| Formula | Method | Remark | Surface reaction energy ΔE, each adsorbate in its own cell [eV] |
|---|---|---|---|
| the reaction CHNH* → HCN* + H* on Al/Rh-terminated RhAl(110) | RPBE//rev-vdW-DF2 | not checked against measurements | 0.22 |